According to B2GP-PLYP-D3(BJ)//ωB97X-D3(BJ), the SH⁺ + SeH + 2e⁻ fragmentation channel of gas-phase SeH(SH) under electron impact (remark: not checked against measurements) has a 0 K thermochemical limit for the reaction of 12.56 eV.
At the ωB97M-V//ωB97X-D3(BJ) level, the gas-phase dissociative ionization e⁻ + GaMePh → GaMe⁺ + Ph + 2 e⁻ (remark: not checked against measurements) shows a 0 K thermochemical limit for the reaction of 9.63 eV.
At the r²SCAN-D4//ωB97X-D3(BJ) level, the gas-phase dissociative electron attachment e⁻ + TeHPh → TeH + Ph⁻ (remark: not checked against measurements) shows a 0 K thermochemical limit for the reaction of 1.60 eV.
According to B2GP-PLYP-D3(BJ)//ωB97X-D3(BJ), the gas-phase ion-pair formation e⁻ + Ir(NMe2)2 → Ir(NMe2)⁺ + NMe2⁻ + e⁻ (remark: not checked against measurements; a ground state's spin is unsure) has a 0 K thermochemical limit for the reaction of 10.22 eV.
At the ωB97M-V//ωB97X-D3(BJ) level, gas-phase negative ion formation via e⁻ + Si(GeH<sub>3</sub>)Cl<sub>3</sub> → Si(GeH<sub>3</sub>)Cl<sub>2</sub>⁻ + Cl (remark: not checked against measurements) shows a 0 K thermochemical limit for the reaction of 2.02 eV.
At the CCSD(T)//ωB97X-D3(BJ) level, H⁺ fragment ion production via e⁻ + Si<sub>2</sub>H<sub>4</sub> → Si<sub>2</sub>H<sub>3</sub> + H⁺ + 2e⁻ in the gas phase (parent molecule: disilene) (remark: not checked against measurements) shows a 0 K thermochemical limit for the reaction of 17.04 eV.
According to CCSD(T)//ωB97X-D3(BJ), the reaction MoH<sub>3</sub>(g) + e⁻ → MoH<sub>2</sub>⁺(g, rearranged) + H⁻(g) + e⁻ (remark: not checked against measurements) has a 0 K thermochemical limit for the reaction of 8.71 eV.
At the ωB97M-V//ωB97X-D3(BJ) level, dissociative electron ionisation of an isolated Si(CF<sub>3</sub>)Cl molecule into SiCl⁺, neutral CF<sub>3</sub> and 2 outgoing electrons (remark: not checked against measurements) shows a 0 K thermochemical limit for the reaction of 10.17 eV.
According to ωB97M-V//ωB97X-D3(BJ), the gas-phase dissociative ionization e⁻ + AlMe2(CF3) → AlMe2 + CF3⁺ + 2 e⁻ (remark: not checked against measurements) has a 0 K thermochemical limit for the reaction of 12.61 eV.
According to CCSD(T)//ωB97X-D3(BJ), the production of SiH<sub>3</sub>⁻ plus BH<sub>2</sub> by dissociative attachment of a free electron to vapor-phase BH<sub>2</sub>(SiH<sub>3</sub>) (remark: not checked against measurements) has a 0 K thermochemical limit for the reaction of 2.27 eV.
At the CCSD(T)//ωB97X-D3(BJ) level, the gas-phase dissociative electron attachment e⁻ + IrOCl2 → IrOCl + Cl⁻ (remark: not checked against measurements; some of this molecule's thresholds have a large triples correction; spin-contaminated) shows a 0 K thermochemical limit for the reaction of -0.76 eV.
According to ωB97M-V//ωB97X-D3(BJ), the gas-phase electron–SiF(NH<sub>2</sub>)<sub>3</sub> collision process yielding the Si(NH<sub>2</sub>)<sub>3</sub>⁺ fragment ion, a neutral F atom and 2 free electrons (remark: not checked against measurements) has a 0 K thermochemical limit for the reaction of 12.31 eV.
At the CCSD(T)//ωB97X-D3(BJ) level, the electron-induced heterolytic cleavage P(O)H<sub>2</sub> → PH<sub>2</sub>⁺ + O⁻ in the gas phase (remark: not checked against measurements) shows a 0 K thermochemical limit for the reaction of 12.96 eV.
At the CCSD(T)//ωB97X-D3(BJ) level, the gas-phase electron–CF<sub>3</sub>CHO collision process yielding the CF<sub>2</sub>CHO⁺ fragment ion, a neutral F atom and 2 free electrons (parent molecule: trifluoroacetaldehyde) shows a 0 K thermochemical limit for the reaction of 14.04 eV.
At the B2GP-PLYP-D3(BJ)//ωB97X-D3(BJ) level, the gas-phase dissociative ionization e⁻ + tBuBr → CH3CBrCH3 + CH3⁺ + 2 e⁻ (parent molecule: tert-butyl bromide) (remark: this method's mean absolute error is over its lab check's limit) shows a 0 K thermochemical limit for the reaction of 13.39 eV.
At the PBE0-D3(BJ)//ωB97X-D3(BJ) level, the gas-phase dissociative electron attachment e⁻ + TaCl4(OiPr) → TaCl4⁻ + OiPr (remark: not checked against measurements; a ground state's spin is unsure) shows a 0 K thermochemical limit for the reaction of 2.30 eV.
According to ωB97M-V//ωB97X-D3(BJ), the gas-phase dissociative ionization e⁻ + SiMe2(OH) → SiMe2⁺ + OH + 2 e⁻ (remark: not checked against measurements) has a 0 K thermochemical limit for the reaction of 11.92 eV.
At the r²SCAN-D4//ωB97X-D3(BJ) level, the gas-phase dissociative electron attachment e⁻ + Ti(C5Me5)(OMe) → Ti(C5Me5)⁻ + OCH3 (remark: not checked against measurements; a ground state's spin is unsure) shows a 0 K thermochemical limit for the reaction of 4.56 eV.
According to PBE0-D3(BJ)//ωB97X-D3(BJ), the gas-phase ion-pair formation e⁻ + Hf(NEtMe) → Hf⁺ + NEtMe⁻ + e⁻ (remark: not checked against measurements; an atom's spin-orbit lowering may be too small) has a 0 K thermochemical limit for the reaction of 9.93 eV.
At the ωB97M-V//ωB97X-D3(BJ) level, gas-phase negative ion formation via e⁻ + CoF(CO) → Co(CO)⁻ + F (remark: not checked against measurements; spin-contaminated) shows a 0 K thermochemical limit for the reaction of 4.91 eV.
At the r²SCAN-D4//ωB97X-D3(BJ) level, the gas-phase dissociative electron attachment e⁻ + GeBr2I → GeBr2⁻ + I (remark: not checked against measurements) shows a 0 K thermochemical limit for the reaction of -0.61 eV.
According to PBE0-D3(BJ)//ωB97X-D3(BJ), the gas-phase dissociative ionization e⁻ + HfF2(OH) → HfF2⁺ + OH + 2 e⁻ (remark: not checked against measurements) has a 0 K thermochemical limit for the reaction of 13.12 eV.
At the r²SCAN-D4//ωB97X-D3(BJ) level, the gas-phase dissociative ionization e⁻ + GaMe2(SiCl3) → GaMe2⁺ + SiCl3 + 2 e⁻ (remark: not checked against measurements) shows a 0 K thermochemical limit for the reaction of 8.91 eV.
At the B2GP-PLYP-D3(BJ)//ωB97X-D3(BJ) level, the gas-phase dissociative electron attachment e⁻ + ZrCl2(OMe) → ZrCl2⁻ + OCH3 (remark: not checked against measurements) shows a 0 K thermochemical limit for the reaction of 3.89 eV.